DFT results

Formula & Space group & Case & Theory & Remark & Result \\
\hline
α-cristobalite SiO2(101) with 4.9 single silanols per nm² & - & C atom (in C16H41N4Nb; bonded to 3 H and C; one of 9 alike) of reacted Nb(NtBu)(NEt2)3 (turned into C16H41N4Nb (with H2 from the slab, on O)), coverage 0.61 per nm² & r2SCAN on r2SCAN+rVV10 geometries & other products may be lower & ground-state Bader charge of C -0.01 e; Bader charge of C with the core hole (hole charge included) -1.12 e; adsorbate's uptake of Bader electrons in response to core ionisation (overstates the charge transfer) 0.06; initial-state C 1s CLS range over like atoms (max − min) 0.77 eV \\
gaseous ZnEt(NEt2) & - & name: (diethylamido)(ethyl)zinc & ωB97M-V//ωB97X-D3(BJ) & the ion is at best metastable & contribution of zinc 4s atomic orbitals to the molecular orbital holding the excess electron in the relaxed anion 39 %; contribution of carbon 2p atomic orbitals to the molecular orbital holding the excess electron in the relaxed anion 11 %; contribution of carbon 2s atomic orbitals to the molecular orbital holding the excess electron in the relaxed anion 5 %; contribution of nitrogen 2p atomic orbitals to the molecular orbital holding the excess electron in the relaxed anion 4 %; proportion of the added electron's orbital lying outside the occupied shells of the free atoms at the optimized anion geometry 35 %; RMS radius of the excess-electron orbital in the relaxed anion 2.5 Å \\
LaF$_3$(s) & P-3c1 & etch reaction LaF3(s) + en(g) → LaF3(en)(g) (en = ethylenediamine) & HSE06-D3(BJ)//r2SCAN+rVV10 & only r2SCAN+rVV10 has a lab check's verdict & overall energy of reaction per atom etched 2.83 eV \\
interstitial H at the coincidence interface of Al3Sc(111) with two sheets of graphene & - & most stable site, one solute atom per 0.87 nm², matched at 3:16 surface cells, rotated by 30°, graphene strained by 1.8% and 1.8% & r2SCAN+rVV10 & an idealized interface, with no sites tried inside the graphene & distance between the hydrogen solute and its closest aluminum neighbor 1.87 Å; distance between the hydrogen solute and its closest scandium neighbor 2.01 Å; Bader charge on the H solute atom -0.92 e; Hirshfeld-partitioned magnetic moment of solute H 0.00 Bohr magnetons; V$_{Voronoi}$ of the H solute 14.4 Å³ \\